According to r²SCAN + a Boltzmann size-effect model, the Ca-Pt-Cd compound Ca2Pt2Cd (Immm) ((010) top surface, current in that plane and perpendicular to [100], single crystal with fully diffuse surfaces) (remark: not checked against measurements; its bulk resistivity comes from a calculation that missed its lab check) has a 295 K resistivity of a 5 nm-thick film of 33.8 μΩ·cm, a 295 K resistivity of a 10 nm-thick film of 23.9 μΩ·cm and a 295 K resistivity of a 20 nm-thick film of 18.6 μΩ·cm.